Simulation summary

crystal & system & theory & remark & result \\
\hline
a bilayer of α-In2Se3-type Ga2Se3 (fourfold side up) on α-In2Se3-type Ga2Se3 (fourfold side down) in AbBcA CaBbC stacking & sites lettered from the bottom, anions in capitals & HSE06-D3(BJ) on r2SCAN+rVV10 geometries & not checked against measurements; sensitive to the layer spacing, which this method didn't relax & energy relative to AbBcA BcAaB stacking 18.52 meV per unit cell \\
bilayer of α-In2Se3-type Ga2S3 (fourfold side up) on α-In2Se3-type Ga2S3 (fourfold side down) midway between AbBcA BcAaB and AbBcA CaBbC stacking & stacking written from the bottom layer up, anion sites capitalized & LDA & not checked against measurements & energy relative to AbBcA BcAaB stacking 20.04 meV per unit cell; perpendicular distance between facing atomic planes of neighbouring layers 3.101 Å \\
bilayer of α-In2Se3-type In2S3 (fourfold side up) on α-In2Se3-type In2S3 (fourfold side down) in AbBcA AbCcA stacking & stacking written from the bottom layer up, anion sites capitalized & optB86b-vdW & not checked against measurements; sensitive to the choice of valence shells & energy relative to AbBcA BcAaB stacking 103.37 meV per unit cell; perpendicular distance between facing atomic planes of neighbouring layers 3.683 Å \\